Computed values

NbTi3O8 in Cm, neutral Ti vacancy (site 1 of 3), 36-atom cell, from the pure elements / DFT (PBEsol) / formation energy E_f 6.70 eV
tetragonal Be₄B (tetraberyllium boride) in P4/nmm, neutral Be vacancy defect (Vac(Be)) (11-fold site), 40-atom cell, B-rich / DFT (PBEsol) (remark: doubtful) / formation energy E_f 1.05 eV
triclinic Cu₁₁CaSi in P1̄, neutral Cu vacancy defect (Vac(Cu)) (next to 10 Cu), 26-atom cell, from the pure elements / DFT (PBEsol) / formation energy E_f 1.20 eV
monoclinic Y₄N₂S₂Se in C2/m, neutral antisite Se on the S sublattice (Se(S)), 27-atom cell, from the pure elements / SevenNet-l3i5 (machine-learned potential) / formation energy E_f 0.35 eV
triclinic Al₅Ag₃ in P1, neutral Al vacancy defect (Vac(Al)) (site 5 of 5), 32-atom cell, Ag-rich / DFT (PBEsol) / formation energy E_f 0.99 eV
Sc4In3N7 in Immm, neutral Sc vacancy (site 2 of 2), 28-atom cell, from the pure elements / DFT (PBEsol) (remark: doubtful) / formation energy E_f 9.20 eV
monoclinic GeSi₆C₆Sn in Cm, neutral antisite C on the Si sublattice (C(Si)) (site 1 of 6), 28-atom cell, from the pure elements / PET-MAD-S 1.6 (machine-learned potential) / formation energy E_f 4.90 eV
Sr2In7Ge in P-4m2, neutral In vacancy (site 3 of 5), 30-atom cell, from the pure elements / PET-MAD-S 1.6 (machine-learned potential) / formation energy E_f 0.15 eV
SrYGa in P4/nmm, neutral Y-on-Sr antisite, 24-atom cell, from the pure elements / r2SCAN meta-GGA / formation energy E_f 0.50 eV
monoclinic Na₂CS₃ (sodium trithiocarbonate) in C2/c, neutral C vacancy defect (Vac(C)), 36-atom cell, from the pure elements / r²SCAN+D4 / formation energy E_f -0.08 eV
monoclinic Zr₈N₇ in C2/m, neutral N vacancy defect (Vac(N)) (site 2 of 4), 30-atom cell, Zr-rich / PET-OMat-S (machine-learned potential) / formation energy E_f -0.44 eV
hexagonal Co₃IrNb₂ in P6₃/mmc, neutral Nb vacancy defect (Vac(Nb)), 36-atom cell, from the pure elements / r2SCAN meta-GGA (remark: doubtful: the cells may be in different spin or electronic states, so their differences needn't come from the stated change) / formation energy E_f 1.22 eV
cubic PdFe₄Hf in F4̄3m, neutral antisite Pd on the Hf sublattice (Pd(Hf)), 24-atom cell, from the pure elements / r2SCAN meta-GGA / formation energy E_f 1.28 eV
orthorhombic Sn₂BaO₃ in Pnna, neutral Sn vacancy defect (Vac(Sn)), 24-atom cell, from the pure elements / MACE-MPA-0 (machine-learned potential) / formation energy E_f 2.14 eV
rhombohedral Ga₃InP₂As₂ in R3m, neutral antisite As on the P sublattice (As(P)) (site 3 of 4), 48-atom cell, from the pure elements / DFT (PBEsol) (remark: doubtful: it relaxed to a cell whose proportions differ from the given one's by over 8%) / formation energy E_f 0.10 eV
orthorhombic Sn₅Rh₄ in Fmmm, neutral Rh vacancy defect (Vac(Rh)) (site 3 of 3), 36-atom cell, Rh-rich / r2SCAN meta-GGA / formation energy E_f 1.30 eV
GaAl2As2Sb in Imm2, neutral Al vacancy, 30-atom cell, from the pure elements / optB88-vdW (remark: doubtful: it includes the strain energy of another functional's geometry) / formation energy E_f 3.19 eV
La2PdZn4Ga3 in P-4m2, neutral Ga-on-La antisite, 30-atom cell, from the pure elements / HSE06 hybrid DFT (remark: doubtful: it includes the strain energy of another functional's geometry) / formation energy E_f 3.65 eV
Ir6Zn5Ge in Cmmm, neutral Zn vacancy (site 2 of 3), 36-atom cell, from the pure elements / r2SCAN meta-GGA / formation energy E_f 3.00 eV
monoclinic ordered Hf₀.₅Zr₀.₅S₂ in C2/c, neutral S interstitial (Sᵢ), 36-atom cell, from the pure elements / r²SCAN+D3(BJ)-ATM (remark: doubtful: it includes the strain energy of another functional's geometry) / formation energy E_f 1.27 eV
tetragonal ZnRh₉Nb₂ in P4/mmm, neutral antisite Zn on the Nb sublattice (Zn(Nb)), 48-atom cell, from the pure elements / N12 (remark: doubtful: it includes the strain energy of another functional's geometry) / formation energy E_f 1.67 eV
Fe7Rh in Im-3m, neutral Fe vacancy (next to 6 Fe and 2 Rh), 32-atom cell, Rh-rich / OFR2 (remark: doubtful: it includes the strain energy of another functional's geometry) / formation energy E_f 2.29 eV
trigonal RbGeO₆I in P312, neutral Ge interstitial (Geᵢ), 27-atom cell, from the pure elements / HSE06 hybrid DFT / formation energy E_f 0.89 eV
Hf2Nb2VC5 in R-3m, neutral Hf vacancy, 40-atom cell, from the pure elements / PET-OMAD-S (machine-learned potential) / formation energy E_f 7.86 eV